Computed values

orthorhombic InHg5Ca2 in Amm2 by r²SCAN+rVV10 → cell volume per atom 24 Å^3/atom
orthorhombic PtSr4(010) in Cmce by r²SCAN+rVV10 → workfunction 2.6 eV
cubic Zr2BaTlO6 in Fm-3m by r2SCAN meta-GGA → magnetization M 0.0 μ_B/atom
Ti4WN5 in I4/m by r2SCAN meta-GGA → compression modulus 313 GPa
Mo2Te3 in C2/m, (001) surface by r²SCAN+rVV10 → workfunction 4.3 eV
orthorhombic Pd2LaBa in Pmmn by r2SCAN meta-GGA → weighted surface energy γ̄ (Wulff shape) 0.44 J/m^2, Wulff area fraction of the main facet family 53 %, flatness of the equilibrium crystal habit 2.41, elongation of the equilibrium crystal habit 1, sphericity Ψ of the equilibrium particle shape 0.79, E_f of a 5 nm nanoparticle -0.591 eV atom⁻¹
monoclinic W11CrAl8O48 in P2 by HSE06 hybrid DFT → computed smallest direct band-gap energy Eg,dir 4.22 eV, computed band gap in the presence of spin-orbit coupling 4.22 eV
monoclinic Ir4LuB4 in P2/c by r2SCAN meta-GGA → volumetric mass density 14.45 g cm⁻³, formation energy with respect to competing phases -3 meV/atom, E_coh 6.98 eV atom⁻¹, DOS at the Fermi level 0.25 per eV per atom